Computed values

Formula	Space group	Case	Theory	Remark	Result
AlAs8Ga7	F-43m	carbon interstitial defect, atomically ordered alloy	r2SCAN with HSE06 band edges	a lower state may be missing	0–0 transition energy for hole capture starting from charge state -1 0.98 eV; structural relaxation energy after a defect of charge -1 captures a hole 0.34 eV; average vibrational quantum for hole capture by a center of charge -1 33 meV; lower-bound Huang-Rhys factor for capture of a hole by the defect with charge -1 10.1; classical NMP hole-capture barrier (initial charge state -1) 0.31 eV; emission FWHM at 300 K for hole capture in charge state -1 0.33 eV
Ga3AlP4	P-43m	Rh on Ga's site, an ordered alloy	HSE06 hybrid DFT	a lower state may be missing	0–0 transition energy for electron capture starting from charge state +1 1.75 eV; Franck–Condon shift for electron capture at charge +1 0.25 eV; average phonon energy for electron capture in charge state +1 28 meV; HR factor S, lower limit (e⁻ capture, charge state +1) 8.6; classical energy barrier to non-radiative electron capture by the defect in charge state +1 2.30 eV; luminescence peak if a centre of charge +1 captures an electron radiatively 1.50 eV
cuprite (Cu2O)	-	copper-site rhenium	HSE06 hybrid DFT	-	0–0 transition energy for hole capture starting from charge state 0 1.23 eV; structural relaxation energy after a defect of charge 0 captures a hole 0.08 eV; luminescence band maximum for radiative capture of a hole by the defect with charge 0 1.15 eV; emission FWHM at 300 K for hole capture in charge state 0 0.15 eV
MgSe2Zn	P-4m2	zinc-site bismuth, atomically ordered alloy	DD-RSH-CAM	-	0–0 transition energy for hole capture starting from charge state 0 2.65 eV; structural relaxation energy after a defect of charge 0 captures a hole 0.83 eV; average vibrational quantum for hole capture by a center of charge 0 17 meV; lower-bound Huang-Rhys factor for capture of a hole by the defect with charge 0 47.6; classical NMP hole-capture barrier (initial charge state 0) 1.01 eV; luminescence band maximum for radiative capture of a hole by the defect with charge 0 1.83 eV
Al3InP4	P-43m	aluminum-site lithium, atomically ordered alloy	DD-RSH-CAM	-	0–0 transition energy for electron capture starting from charge state -1 1.62 eV; Franck–Condon shift for electron capture at charge -1 0.31 eV; average phonon energy for electron capture in charge state -1 37 meV; HR factor S, lower limit (e⁻ capture, charge state -1) 8.6; classical energy barrier to non-radiative electron capture by the defect in charge state -1 1.36 eV; luminescence peak if a centre of charge -1 captures an electron radiatively 1.30 eV
Al7BN8	Cm	aluminum-site manganese, atomically ordered alloy, substitution at the 4b Wyckoff site, 4 neighbouring N atoms, average site–N distance 1.90 Å	HSE06 hybrid DFT	this method missed its lab check on levels	0–0 transition energy for electron capture starting from charge state 0 2.83 eV; Franck–Condon shift for electron capture at charge 0 0.88 eV; average phonon energy for electron capture in charge state 0 88 meV; HR factor S, lower limit (e⁻ capture, charge state 0) 9.9; classical energy barrier to non-radiative electron capture by the defect in charge state 0 1.09 eV; luminescence peak if a centre of charge 0 captures an electron radiatively 1.95 eV
rhombohedral AlF3	-	aluminum-site erbium	DD-RSH-CAM	-	0–0 transition energy for electron capture starting from charge state +1 12.17 eV; Franck–Condon shift for electron capture at charge +1 2.83 eV; average phonon energy for electron capture in charge state +1 58 meV; HR factor S, lower limit (e⁻ capture, charge state +1) 49.2; classical energy barrier to non-radiative electron capture by the defect in charge state +1 7.72 eV; luminescence peak if a centre of charge +1 captures an electron radiatively 9.34 eV
alpha-Ga2O3	R-3c	interstitial Mn	r2SCAN with HSE06 band edges	a lower state may be missing; an unsure finite-size correction	0–0 transition energy for electron capture starting from charge state +4 2.64 eV; Franck–Condon shift for electron capture at charge +4 0.83 eV; average phonon energy for electron capture in charge state +4 69 meV; HR factor S, lower limit (e⁻ capture, charge state +4) 12.0; classical energy barrier to non-radiative electron capture by the defect in charge state +4 0.98 eV; emission bandwidth at 300 K for electron capture by a center of charge +4 0.61 eV
cubic O3SrTi	-	palladium interstitial defect	HSE06 hybrid DFT	a lower state may be missing; this method missed its lab check on levels	0–0 transition energy for hole capture starting from charge state +1 2.76 eV; structural relaxation energy after a defect of charge +1 captures a hole 1.33 eV; average vibrational quantum for hole capture by a center of charge +1 63 meV; lower-bound Huang-Rhys factor for capture of a hole by the defect with charge +1 21.1; classical NMP hole-capture barrier (initial charge state +1) 0.38 eV; luminescence band maximum for radiative capture of a hole by the defect with charge +1 1.43 eV
Al2MgO4 spinel	Fd-3m	magnesium-site lead	HSE06 hybrid DFT	-	0–0 transition energy for electron capture starting from charge state +1 3.86 eV; Franck–Condon shift for electron capture at charge +1 1.14 eV; average phonon energy for electron capture in charge state +1 92 meV; HR factor S, lower limit (e⁻ capture, charge state +1) 12.4; classical energy barrier to non-radiative electron capture by the defect in charge state +1 1.63 eV; luminescence peak if a centre of charge +1 captures an electron radiatively 2.72 eV
cubic La2O3	-	nitrogen interstitial defect	HSE06 hybrid DFT	a lower state may be missing; this method missed its lab check on levels	0–0 transition energy for hole capture starting from charge state -1 2.66 eV; structural relaxation energy after a defect of charge -1 captures a hole 1.45 eV; luminescence band maximum for radiative capture of a hole by the defect with charge -1 1.20 eV; emission FWHM at 300 K for hole capture in charge state -1 0.79 eV
S3SeZn4	P-43m	zinc-site arsenic, atomically ordered alloy	HSE06 hybrid DFT	-	0–0 transition energy for hole capture starting from charge state 0 1.88 eV; structural relaxation energy after a defect of charge 0 captures a hole 0.78 eV; average vibrational quantum for hole capture by a center of charge 0 18 meV; lower-bound Huang-Rhys factor for capture of a hole by the defect with charge 0 42.8; classical NMP hole-capture barrier (initial charge state 0) 0.39 eV; luminescence band maximum for radiative capture of a hole by the defect with charge 0 1.11 eV
α-As2Se3	-	arsenic-site palladium, occupying 4e with 3 Se neighbours at an average 2.42 Å	DD-RSH-CAM	-	0–0 transition energy for electron capture starting from charge state 0 1.13 eV; Franck–Condon shift for electron capture at charge 0 0.32 eV; average phonon energy for electron capture in charge state 0 18 meV; HR factor S, lower limit (e⁻ capture, charge state 0) 17.9; classical energy barrier to non-radiative electron capture by the defect in charge state 0 0.50 eV; luminescence peak if a centre of charge 0 captures an electron radiatively 0.81 eV
CdMg3Te4	P-43m	magnesium-site platinum, atomically ordered alloy	HSE06 hybrid DFT	-	0–0 transition energy for hole capture starting from charge state -1 1.54 eV; structural relaxation energy after a defect of charge -1 captures a hole 0.29 eV; average vibrational quantum for hole capture by a center of charge -1 17 meV; lower-bound Huang-Rhys factor for capture of a hole by the defect with charge -1 16.5; classical NMP hole-capture barrier (initial charge state -1) 1.38 eV; luminescence band maximum for radiative capture of a hole by the defect with charge -1 1.26 eV
InAl7N8	Cm	Re on In's site, an ordered alloy	HSE06 hybrid DFT	-	0–0 transition energy for hole capture starting from charge state +1 2.33 eV; structural relaxation energy after a defect of charge +1 captures a hole 0.65 eV; average vibrational quantum for hole capture by a center of charge +1 74 meV; lower-bound Huang-Rhys factor for capture of a hole by the defect with charge +1 8.8; classical NMP hole-capture barrier (initial charge state +1) 1.10 eV; luminescence band maximum for radiative capture of a hole by the defect with charge +1 1.69 eV
rhombohedral BaO3Ti	-	barium-site nickel	DD-RSH-CAM	this method missed its lab check on levels	0–0 transition energy for electron capture starting from charge state +1 4.13 eV; Franck–Condon shift for electron capture at charge +1 1.37 eV; average phonon energy for electron capture in charge state +1 69 meV; HR factor S, lower limit (e⁻ capture, charge state +1) 19.8; classical energy barrier to non-radiative electron capture by the defect in charge state +1 1.40 eV; luminescence peak if a centre of charge +1 captures an electron radiatively 2.77 eV
MgO2Zn	Pmc21	magnesium-site copper, atomically ordered alloy	HSE06 hybrid DFT	this method missed its lab check on levels	0–0 transition energy for electron capture starting from charge state +1 3.19 eV; Franck–Condon shift for electron capture at charge +1 0.89 eV; average phonon energy for electron capture in charge state +1 69 meV; HR factor S, lower limit (e⁻ capture, charge state +1) 12.9; classical energy barrier to non-radiative electron capture by the defect in charge state +1 1.48 eV; luminescence peak if a centre of charge +1 captures an electron radiatively 2.30 eV
Al7GaN8	Cm	gallium-site potassium, atomically ordered alloy	HSE06 hybrid DFT	-	0–0 transition energy for electron capture starting from charge state -1 3.05 eV; Franck–Condon shift for electron capture at charge -1 0.91 eV; average phonon energy for electron capture in charge state -1 73 meV; HR factor S, lower limit (e⁻ capture, charge state -1) 12.4; classical energy barrier to non-radiative electron capture by the defect in charge state -1 1.27 eV; luminescence peak if a centre of charge -1 captures an electron radiatively 2.14 eV
CuAu-I AlAs2Ga	-	gallium-site phosphorus, atomically ordered alloy	HSE06 hybrid DFT	-	0–0 transition energy for electron capture starting from charge state +2 1.07 eV; Franck–Condon shift for electron capture at charge +2 0.20 eV; average phonon energy for electron capture in charge state +2 29 meV; HR factor S, lower limit (e⁻ capture, charge state +2) 7.0; classical energy barrier to non-radiative electron capture by the defect in charge state +2 0.92 eV; luminescence peak if a centre of charge +2 captures an electron radiatively 0.86 eV
Al4Sb3As	P-43m	Ru on Al's site, an ordered alloy	r2SCAN+rVV10 with HSE06 band edges	-	0–0 transition energy for electron capture starting from charge state +1 0.84 eV; Franck–Condon shift for electron capture at charge +1 0.11 eV; average phonon energy for electron capture in charge state +1 28 meV; HR factor S, lower limit (e⁻ capture, charge state +1) 4.0; classical energy barrier to non-radiative electron capture by the defect in charge state +1 1.18 eV; emission bandwidth at 300 K for electron capture by a center of charge +1 0.19 eV
cubic BAs	F-43m	Cd on B's site	HSE06 hybrid DFT	not converged with the cell's size; not checked against measurements	0–0 transition energy for electron capture starting from charge state 0 1.33 eV; Franck–Condon shift for electron capture at charge 0 0.15 eV; average phonon energy for electron capture in charge state 0 65 meV; HR factor S, lower limit (e⁻ capture, charge state 0) 2.3; classical energy barrier to non-radiative electron capture by the defect in charge state 0 2.27 eV; luminescence peak if a centre of charge 0 captures an electron radiatively 1.18 eV
Al2AsSb	P-4m2	tantalum interstitial defect, atomically ordered alloy	HSE06 hybrid DFT	a lower state may be missing; this method missed its lab check on levels	0–0 transition energy for hole capture starting from charge state +1 0.75 eV; structural relaxation energy after a defect of charge +1 captures a hole 0.15 eV; average vibrational quantum for hole capture by a center of charge +1 35 meV; lower-bound Huang-Rhys factor for capture of a hole by the defect with charge +1 4.2; classical NMP hole-capture barrier (initial charge state +1) 0.62 eV; luminescence band maximum for radiative capture of a hole by the defect with charge +1 0.61 eV
zinc-blende SZn	-	zinc-site gold	DD-RSH-CAM	this method missed its lab check on levels	0–0 transition energy for electron capture starting from charge state 0 2.69 eV; Franck–Condon shift for electron capture at charge 0 0.32 eV; average phonon energy for electron capture in charge state 0 33 meV; classical energy barrier to non-radiative electron capture by the defect in charge state 0 4.33 eV; luminescence peak if a centre of charge 0 captures an electron radiatively 2.37 eV; emission bandwidth at 300 K for electron capture by a center of charge 0 0.32 eV
rhombohedral LaAlO3	R-3c	Zr on La's site	r2SCAN with HSE06 band edges	this method missed its lab check on levels	0–0 transition energy for hole capture starting from charge state 0 4.45 eV; structural relaxation energy after a defect of charge 0 captures a hole 1.13 eV; average vibrational quantum for hole capture by a center of charge 0 56 meV; lower-bound Huang-Rhys factor for capture of a hole by the defect with charge 0 20.1; classical NMP hole-capture barrier (initial charge state 0) 2.44 eV; emission FWHM at 300 K for hole capture in charge state 0 0.66 eV
Pb2ZrTiO6	R3m	interstitial Fe	r2SCAN with HSE06 band edges	a lower state may be missing	0–0 transition energy for hole capture starting from charge state +2 2.04 eV; structural relaxation energy after a defect of charge +2 captures a hole 0.61 eV; average vibrational quantum for hole capture by a center of charge +2 48 meV; lower-bound Huang-Rhys factor for capture of a hole by the defect with charge +2 12.7; classical NMP hole-capture barrier (initial charge state +2) 0.85 eV; emission FWHM at 300 K for hole capture in charge state +2 0.47 eV
2H-MoSe2	-	molybdenum-site platinum	HSE06 hybrid DFT	-	0–0 transition energy for electron capture starting from charge state 0 0.73 eV; Franck–Condon shift for electron capture at charge 0 0.05 eV; luminescence peak if a centre of charge 0 captures an electron radiatively 0.68 eV; emission bandwidth at 300 K for electron capture by a center of charge 0 0.12 eV
Al3N4Y	Cm	yttrium-site rhenium, atomically ordered alloy	HSE06 hybrid DFT	-	0–0 transition energy for hole capture starting from charge state +1 1.88 eV; structural relaxation energy after a defect of charge +1 captures a hole 0.73 eV; average vibrational quantum for hole capture by a center of charge +1 69 meV; lower-bound Huang-Rhys factor for capture of a hole by the defect with charge +1 10.6; classical NMP hole-capture barrier (initial charge state +1) 0.46 eV; luminescence band maximum for radiative capture of a hole by the defect with charge +1 1.15 eV